transition-state theory on ωB97M-V//r²SCAN+rVV10 run on amorphous HfO2 with 6.7 OH per nm², reaction [C6H6N]* + Hf(MeCp)2Me(OMe) → Me* + [C6H6N]Hf(MeCp)2(OMe) (Hf(MeCp)2Me(OMe) = methoxo(methyl)bis(methylcyclopentadienyl)hafnium) at a full inhibitor layer of aniline (bound by aniline + OH* → C6H6N* + H2O; 4.2 per nm²), 1.19 nm² cell, gas at 10 Pa (remark: not checked against measurements; a higher saddle may lie on the way; from a constrained structure, not a true saddle; one patch of a glass that a learned potential made; with estimated vibrations) finished: Arrhenius activation energy of the reaction from the adsorbed state at 250 °C = 2.50 eV, log10 of the rate constant from the adsorbed state in s⁻¹ at 250 °C = -13.2, lg(k_rev/s⁻¹), T = 250 °C = -8.9, base-10 logarithm of the reactive sticking coefficient, 250 °C = -24.0
transition-state theory on ωB97M-V//r²SCAN+rVV10 run on amorphous Al2O3 with 7.2 OH per nm², reaction OH* + aniline → NHPh* + H2O, 1.11 nm² cell, gas at 10 Pa (remark: r2SCAN+rVV10 missed its lab check on sticking probabilities; one patch of a glass that a learned potential made; the slab has a lower form) finished: Arrhenius activation energy of the reaction from the adsorbed state at 250 °C = 1.62 eV, log10 of the rate constant from the adsorbed state in s⁻¹ at 250 °C = -3.0, lg(k_rev/s⁻¹), T = 250 °C = 7.7, base-10 logarithm of the reactive sticking coefficient, 250 °C = -7.5
transition-state theory on ωB97M-V//r²SCAN+rVV10 run on methylated amorphous SiO2 (a model of SiOCH), with 2.8 Si-CH3 and 1.4 OH per nm², carrying the product of O-H* + Ru(cymene)(chd) → O-Ru(cymene)(chd·H)*, reaction Ru(cymene)(chd·H)* + H2 → RuH(cymene)* + chd·H2, 1.45 nm² cell, gas at 10 Pa (remark: not checked against measurements; a higher saddle may lie on the way; a lower path may exist; one patch of a glass that a learned potential made; the slab may have a lower form) finished: Arrhenius activation energy of the reaction from the adsorbed state at 250 °C = 0.77 eV, log10 of the rate constant from the adsorbed state in s⁻¹ at 250 °C = 4.2, lg(k_rev/s⁻¹), T = 250 °C = 6.0, base-10 logarithm of the reactive sticking coefficient, 250 °C = -8.6
transition-state theory on r²SCAN+rVV10 run on amorphous Ta2O5 with 4.7 OH per nm², reaction O-H* + Ru(dmpd)2 → O-Ru(dmpd)* + Hdmpd (Ru(dmpd)2 = bis(2,4-dimethylpentadienyl)ruthenium), 1.27 nm² cell, gas at 10 Pa (remark: this method missed its lab check on sticking probabilities; a higher saddle may lie on the way; an upper limit; one patch of a glass that a learned potential made; the slab has a lower form) finished: Arrhenius activation energy of the reaction from the adsorbed state at 250 °C = 0.48 eV, log10 of the pre-exponential factor for the reaction from the adsorbed state in s⁻¹ at 250 °C = 12.5, log10 of the rate constant from the adsorbed state in s⁻¹ at 250 °C = 8.0, base-10 logarithm of the reactive sticking coefficient, 250 °C = -0.2